{"formula": "Pd2B", "sg": "Pnnm", "case": "(110) surface", "xc": "RPBE", "workfunction [eV]": 4.18}
{"formula": "YPd5Sn", "sg": "Pnma, No. 62", "xc": "r2SCAN+rVV10", "V/N [Å³/atom]": 17.6}
{"formula": "EuZnSn3", "sg": "I4mm, No. 107", "xc": "r2SCAN+rVV10", "maximum local magnetic moment [μB]": 6.96, "μ0M [T]": 0.00, "magnitude of the spin polarization at the Fermi level [%]": 0.00, "FM stabilisation energy against the most favourable competing order [meV per magnetic atom]": -6.2}
{"formula": "Cu2InAlTe4", "sg": "I-4, No. 82", "xc": "HSEsol", "formation enthalpy [eV atom⁻¹]": -0.44}